Calculated properties

RPBE//r2SCAN+rVV10 predicts that fluorinated monoclinic HfO2 (001) surface with 7.6 F in bridging sites per nm², after 5.7 HF per nm² adsorbed (1.05 nm² cell) (remark: a rebuilt layer, which a real surface needn't reach; the starting surface has a lower form) has a vacuum level shift relative to the unmodified surface, referenced to the electrostatic potential deep in the slab of -0.12 eV.

rev-vdW-DF2//r2SCAN+rVV10 gives monolayer Cl-terminated Ge(111) (one Cl per top Ge atom) after uptake of a further 6.4 Cl atoms per nm² (1.25 nm² cell) (remark: a rebuilt layer, which a real surface needn't reach; r2SCAN+rVV10 missed its lab check on level shifts) a vacuum level shift relative to the unmodified surface, referenced to the electrostatic potential deep in the slab of -0.02 eV.

rev-vdW-DF2//r2SCAN+rVV10 predicts that H-terminated 4H-SiC(0001) (one H per top Si) with 3.1 H per nm² replaced by I (0.98 nm² cell) (remark: on the hexagonally stacked one of this polytype's two terraces; r2SCAN+rVV10 missed its lab check on level shifts) has a vacuum level shift relative to the unmodified surface, referenced to the electrostatic potential deep in the slab of 0.22 eV.

RPBE//r2SCAN+rVV10 gives F-substituted (4.1 N per nm², 3 F per N removed) GaN(10-10) with one F atop each top Ga and one H atop each top N (0.99 nm² cell) a vacuum level shift relative to the unmodified surface, referenced to the electrostatic potential deep in the slab of 1.23 eV.